Calculated properties

YInBr6 in C2 by r2SCAN+rVV10 => electron effective mass m* 0.72 m_e
RbNa2H3 in Immm by r2SCAN => electron effective mass m* 0.68 m_e
InSnF5 in Immm by PBEsol => electron effective mass m* 0.55 m_e
RbNaAuSb in Ama2 by PBEsol (remark: doubtful) => electron effective mass m* 0.29 m_e
CdInGaTe2S2 in P1 by TASK => electron effective mass m* 0.23 m_e
Al4S2Te3Se in P1 by PBEsol => electron effective mass m* 0.38 m_e
IrSbP in P2_1/c by LDA => electron effective mass m* 0.52 m_e
KHI2 in I4/mcm by HSE06 => electron effective mass m* 0.31 m_e
LiSb3O4F2 in Amm2 by AK13 => electron effective mass m* 0.53 m_e
LiBa4AgC2O10 in I-42m by PBEsol => electron effective mass m* 1.78 m_e
ZnCd2HgS3Se in Pm by r2SCAN+D4 => electron effective mass m* 0.11 m_e
AuTaF6 in P4_2/mcm by mBEEF => electron effective mass m* 0.77 m_e
AsTeCl in P6_3mc by LDA (VWN) => electron effective mass m* 0.18 m_e
InGa5Se5S in Cm by HSE06+D3(BJ) (remark: doubtful) => electron effective mass m* 0.34 m_e
Ba2OsBiO6 in R-3 by r2SCAN+rVV10 (remark: not the ground state) => electron effective mass m* 0.59 m_e
Cs3Cu3As2 in R-3m by LDA (remark: doubtful) => electron effective mass m* 0.44 m_e